Simulation summary

Zn2BeMgTe4 [R3m, No. 160]
functional: hybrid DFT (HSE06)
V/N: 28.4 Å^3/atom

RuNbZr [I4mm, No. 107]
functional: hybrid DFT (HSE06)
V/N: 17.5 Å^3/atom

Hf2BiNaO6 [R3, No. 146], ε_[11-20] = +2%, uniaxial
functional: r²SCANh
calculated energy gap: 4.39 eV

MgCd2Zn3S6 [Pmm2]
functional: DD-RSH-CAM
calculated minimum vertical band gap: 3.501 eV

Mo2Ni [I4/mcm]
functional: PET-OMat-S (machine-learned potential)
C44: 86.51 GPa
Poisson's ratio (Voigt–Reuss–Hill average): 0.357
polycrystalline P-wave velocity: 5.752 km s⁻¹
transverse acoustic velocity vT in polycrystalline form: 2.714 km s⁻¹
elastic-constant Debye temperature TD: 376.1 K

LiPd2Ca2 [Immm, No. 71]
functional: hybrid DFT (HSE06)
remark: without LO-TO splitting
ω_max(Γ): 376 cm^-1

Be3HgSe3Te [P3m1, No. 156]
functional: DFT (r2SCAN)
density ρ: 5.646 g/cm3
⟨dNN⟩: 2.319 Å
a-axis lattice constant: 3.556 Å
cell length c: 15.90 Å
mean distance d_avg of the 4 nearest atoms from the Be site: 2.229 Å

Cs2MoOF5 [I4mm]
functional: hybrid DFT (HSE06)
highest spin magnetic moment among all atomic sites: 0.534 μB

InAu [C2/m, No. 12]
functional: DFT (LDA)
density of electronic states g(E) within roughly 0.2 eV on either side of the Fermi level: 0.353 states/eV per atom
avg. Fermi velocity vF: 12.75 10⁵ m/s

SnMn2O4 [Cmmm, No. 65]
functional: DFT (r2SCAN)
V/N: 12.7 Å^3/atom

InCd2AgSe4 [Cm, No. 8]
functional: PET-OMat-S (machine-learned potential)
heat of formation: -0.51 eV/atom

TiScNO2 [I2_12_12_1, No. 24]
functional: MACE-MPA-0 (machine-learned potential)
V/N: 11.0 Å^3/atom

CuAuTi4 [P4/mmm, No. 123]
functional: LAK
density of electronic states g(E) within roughly 0.2 eV on either side of the Fermi level: 0.439 states/eV per atom

LaAgOSe [P4/nmm], +2% uniaxial strain along [001]
functional: r²SCAN+D3(BJ)-ATM
E(ε) − E(0): 1.544 meV/atom
stress along the uniaxial loading direction (positive for tension): 1.264 GPa

AlCu4W [Cmmm, No. 65]
functional: DFT (r2SCAN)
remark: doubtful: two programs disagree under PBEsol
cell length b: 10.88 Å

GaAu2Sr [C2/m, No. 12], using the SrCu2Ga cell parameters
functional: HISS
remark: without LO-TO splitting
ω_max(Γ): 223 cm^-1

CrVO4-type InPO4 [Cmcm]
functional: DFT-PBEsol
softest optical mode frequency at q = 0 (negative if unstable): 85.31 cm^-1
mean κ_lat (T = 300 K): 9.004 W m⁻¹ K⁻¹
mean κ_lat of the monoisotopic crystal at T = 300 K: 9.013 W m⁻¹ K⁻¹

SrCo2Ge2 [Fmmm]
functional: AM05
V/N: 16.9 Å^3/atom

NiPtRu2 [Cmmm, No. 65], +1.6% (100) biaxial strain
functional: AM05
calculated energy gap: 0.00 eV

3R-WS2 [R3m], +2.4% biaxial strain in the (0001) plane
functional: rev-vdW-DF2
E(ε) − E(0): 17.13 meV/atom
avg. in-plane stress (+ = tension): 6.414 GPa

Ti2SnCaO6 [Amm2, No. 38]
functional: DFT (LDA)
remark: without LO-TO splitting
ω_max(Γ): 831 cm^-1

Sn4CuNi [P4/mmm, No. 123], +2.4% [110]/[001] shear strain
functional: DFT-PBEsol
remark: without LO-TO splitting
ω_max(Γ): 175 cm^-1

SrTi2Pt2 [I4/mmm], on the lattice of SrZr2Pt2
functional: hybrid DFT (HSE06)
calculated energy gap: 0.00 eV

Pd2NaH [Fd-3m, No. 227]
functional: MACE-MPA-0 (machine-learned potential)
heat of formation: -0.22 eV/atom